Nickel-site gold (14-fold site) in Ge1 Ni2 [P6_3/mmc] (1 out of 24) was studied in MS-B86bl (remark: doubtful: it includes the strain energy of another functional's geometry), where its energy of substitution equals 1.02 eV.
Within LDA, gallium-site antimony in WZ GaAs (1 out of 18) (remark: doubtful: it includes the strain energy of another functional's geometry) is found to have an energy of substitution of 2.16 eV.
Co1 Fe2 Mn1 Ni2 Pd2 Pt4 [Pm] was studied in MACE-MPA-0 (machine-learned potential), where its bulk modulus K equals 186 GPa.
Within r2SCAN, Bi substituting for Sn in Au4In2SnSb [I4/mmm] (1 in 4) is found to have a density of states within about 0.4 eV of the Fermi energy of 0.399 states/eV per atom.
A neutral germanium vacancy defect (site 2 of 2) in Ge2 O8 Ta1 Y1 [I-4m2] (36-atom host supercell, chemical potentials taken from the elemental phases) was studied in SCAN (remark: doubtful: it includes the strain energy of another functional's geometry), where its defect formation energy equals 10.06 eV.
Carbon-site nitrogen in C1 Li1 O2 [P2_1/c] (1 out of 8) was studied in TASK, where its total spin magnetic moment of the cell equals 0.999 μB and its largest local spin magnetic moment μ_spin equals 0.306 μB.
Cu2 La1 P2 [I4/mmm] was studied in HSE06, where its density of states within about 0.2 eV of the Fermi energy equals 0.255 states/eV per atom.
Ge1 Ir1 Y1 [Pnma] was studied in PBEsol, where its formation energy equals -0.97 eV/atom.